Heusler ZrCu2Al (110) surface, 6.6 Å thick film by DFT (PBEsol) → electronic DOS in a window of about ±0.2 eV centered on the Fermi energy 0.638 states/eV per atom
Mg4CdO5 (Immm, no. 71) by SevenNet-0 (machine-learned potential) → E_form -2.3 eV atom⁻¹
wurtzite AlP (11-20) surface (P63mc, no. 186), 9.7 Å thick film by PBEsol+D3 (remark: doubtful: it includes the strain energy of another functional's geometry) → surface energy per unit area 1.1 J/m2
WHfO4 (P-421m) by r2SCAN meta-GGA → E_form -2.7 eV atom⁻¹